Within r2SCAN+SOC, a neutral Al monovacancy (V_Al) (site 1 of 4) in orthorhombic NbMoAg₂Al₄ [Pmm2, #25] (relative to the pure elements, supercell of 32 atoms) (remark: doubtful: it includes the strain energy of another functional's geometry) is found to have a formation energy of 2.76 eV.
A neutral In vacancy in InGa2AlSb4 [P-42m] (32-atom cell, from the pure elements) was studied in HSE (remark: doubtful: it includes the strain energy of another functional's geometry), where its formation energy equals 3.21 eV.
Within GGA-PBEsol, a neutral Na monovacancy (V_Na) (site 1 of 2) in rhombohedral KNa₂ScI₆ [R3, #146] (relative to the pure elements, supercell of 30 atoms) is found to have a formation energy of 3.24 eV.
A neutral Ba monovacancy (V_Ba) in tetragonal BaZn₂Bi₂ [I4/mmm, #139] (relative to the pure elements, supercell of 25 atoms) was studied in GGA-PBEsol, where its formation energy equals 3.09 eV.
Neutral Cd on the Ag site (Cd_Ag) in trigonal RbAg₃CdC₆N₆ [P312, #149] (relative to the pure elements, supercell of 34 atoms) was studied in HSE (remark: doubtful: it includes the strain energy of another functional's geometry), where its formation energy equals 1.19 eV.
Within AM05, neutral S on the Hg site (S_Hg) in trigonal BeCdHgS₃ [P3m1, #156] (relative to the pure elements, supercell of 24 atoms) (remark: doubtful: it includes the strain energy of another functional's geometry) is found to have a formation energy of 2.66 eV.
Neutral Se on the S site (Se_S) (site 2 of 3) in orthorhombic ordered MoS₁.₅Se₀.₅ [Pmc2₁, #26] (relative to the pure elements, supercell of 24 atoms) was studied in PET-MAD-S 1.6+D3(BJ) (machine-learned potential), where its formation energy equals 0.52 eV.
Neutral B in an interstitial position (Bᵢ) in tetragonal La₂AgSi₂ [P4/mbm, #127] (relative to the pure elements, supercell of 30 atoms) was studied in GGA-PBEsol, where its formation energy equals 0.68 eV.
Within DFT-LDA, a neutral S-on-Te antisite in In2STe2 [Cm] (35-atom cell, from the pure elements) (remark: doubtful: it includes the strain energy of another functional's geometry) is found to have a formation energy of -0.34 eV.
Within GGA-PBEsol, a neutral Sc monovacancy (V_Sc) (4-fold site) in tetragonal Sc₆RuCo [I4/mmm, #139] (relative to the pure elements, supercell of 32 atoms) is found to have a formation energy of 2.44 eV.
Within MACE-MPA-0 (machine-learned potential), a neutral Pt monovacancy (V_Pt) (next to 3 Se and 3 Te) in trigonal TiPt₂Se₃Te₃ [P3m1, #156] (relative to the pure elements, supercell of 36 atoms) (remark: doubtful: it includes the strain energy of another functional's geometry) is found to have a formation energy of 2.29 eV.
Neutral O in an interstitial position (Oᵢ) in tetragonal Ta₂VW₃ [P4/mmm, #123] (relative to the pure elements, supercell of 24 atoms) was studied in GGA-PBEsol (remark: doubtful), where its formation energy equals -0.51 eV.
Neutral Sn on the Y site (Sn_Y) in tetragonal Mg₂YSnN [P4/mmm, #123] (relative to the pure elements, supercell of 30 atoms) was studied in PET-OMat-S (machine-learned potential), where its formation energy equals 3.48 eV.
A neutral O interstitial in In5GaP4As2 [P3m1] (36-atom cell, from the pure elements) was studied in HSE (remark: doubtful: it includes the strain energy of another functional's geometry), where its formation energy equals -1.23 eV.
A neutral Sr vacancy in Sr3RhIn3Sn2 [P31m] (27-atom cell, from the pure elements) was studied in HSE (remark: doubtful: it includes the strain energy of another functional's geometry), where its formation energy equals 3.06 eV.
Neutral Ni on the Y site (Ni_Y) in tetragonal Y₂Ir₃NiAl₄ [P4̄m2, #115] (relative to the pure elements, supercell of 30 atoms) was studied in PET-OMat-S (machine-learned potential), where its formation energy equals 3.50 eV.
A neutral Ni monovacancy (V_Ni) in tetragonal Mg₄RhNi [P4/mmm, #123] (relative to the pure elements, supercell of 24 atoms) was studied in MACE-MPA-0 (machine-learned potential), where its formation energy equals 0.74 eV.
Within GGA-PBEsol, a neutral Hf vacancy in Ba3Hf2VO9 [P-3m1] (30-atom cell, from the pure elements) is found to have a formation energy of 11.62 eV.
A neutral Al vacancy in MnIr3Al2 [P4/mmm] (24-atom cell, from the pure elements) was studied in SevenNet-l3i5 (machine-learned potential), where its formation energy equals 2.66 eV.
Neutral Ta on the Zr site (Ta_Zr) (site 1 of 2) in a sheet of Zr₂TaSnSe₈ (relative to the pure elements, supercell of 36 atoms) was studied in PET-OMAD-S (machine-learned potential), where its formation energy equals 1.70 eV.
Neutral Se on the S site (Se_S) (site 2 of 3) in orthorhombic Cd₆S₅Se [C222, #21] (relative to the pure elements, supercell of 24 atoms) was studied in optB86b-vdW (remark: doubtful: it includes the strain energy of another functional's geometry), where its formation energy equals 0.33 eV.
A neutral S monovacancy (V_S) in orthorhombic Ag₂ZnSnS₂Te₂ [Fmm2, #42] (relative to the pure elements, supercell of 32 atoms) was studied in HSE (remark: doubtful: it includes the strain energy of another functional's geometry), where its formation energy equals 1.64 eV.
Within rev-vdW-DF2, a neutral Nb vacancy in NbWRuCo5 [Pmm2] (32-atom cell, from the pure elements) (remark: doubtful: it includes the strain energy of another functional's geometry) is found to have a formation energy of 3.82 eV.
A neutral Ti monovacancy (V_Ti) in hexagonal Ti₂WMoTe₈ [P6̄m2, #187] (relative to the pure elements, supercell of 48 atoms) was studied in MACE-MPA-0 (machine-learned potential) (remark: doubtful: it includes the strain energy of another functional's geometry), where its formation energy equals 2.87 eV.